Computed values

Crystal  Space group  System  Theory  Result
CdMgO4Zn2  No. 156  under uniaxial strain of +2.25% in the [11-20] direction, other dimensions fixed  SevenNet-0+D3(BJ) (machine-learned potential)  energy relative to the unstrained cell 3.238 meV/atom; uniaxial stress, positive in tension 3.470 GPa
CdF3Li  No. 221  -  HSE06@PBE  calculated band gap 3.58 eV